Simulation summary

| Formula | System | Functional | Remark | Formation energy of a vacancy with respect to O2 at 0 K, without correction [eV] |
|---|---|---|---|---|
| a shorted capacitor of polar (Pca21) Hf0.5Zr0.5O2 (001) between Mo(110) electrodes | 8 cation planes thick, ordered alloy, bcc Mo strained to fit the film, abrupt single-domain model, polarization counted from cubic fluorite, polarized from bottom to top, with one O vacancy between cation planes 2 and 3 from the bottom, on a site that is fourfold in the bulk, one per 79 Å², neutral cell | RPBE on r2SCAN+rVV10 geometries | not checked against measurements | 5.46 |